crystal	symmetry	method	ΔEf [eV atom⁻¹]
cubic cesium tin(IV) iodide	Fm-3m, No. 225	optB86b-vdW	-0.96
triclinic K2Au2SnS4	P-1, No. 2	rVV10	-0.72